Calculated properties

formula, case, functional, remark, distance from B to its nearest bonded F neighbour [Å], maximum bond distance r_max(B–F) [Å], interatomic distance of the B-O bond (adsorbate to substrate) [Å], perpendicular height above the outermost heavy atom of the adsorbate-free substrate [Å]
β-Si3N4(0001) termination carrying 6.0 OH + 6.0 NH per nm², "B atom (bonded to 3 F, and to O of the surface) of intact adsorbed BF3, coverage 0.67 per nm²", r2SCAN+rVV10, "the surface is metastable, as it has a lower form; a bond of the surface opens", 1.36, 1.43, 1.49, 1.0